Simulation summary

We ran DFT-r2SCAN on Pb₂HfTiO₆ in P4mm (+1.5% biaxial strain in the (100) plane) and found that its mean electron mass is 0.57 m_e. When SnSTe in P3m1 (+2% uniaxial strain along [0001]) is calculated with r2SCAN+D3(BJ), the mean transverse strain is -0.217 %. When Ru6CN2 in P312 is calculated with DFT-PBE, the density of states within about 0.2 eV of the Fermi level is 0.931 states/eV per atom. When LaBiAl₂O₆ in I4̄2m is calculated with MACE-MPA-0 (machine-learned potential), the volume is 11.2 Å³/atom.